[RPA@r2SCAN] MgZnTiSnO6 (space group R3): energy of mixing from Zn2TiSnO6 and Mg2TiSnO6 in the R3 structure = -6.885 meV/atom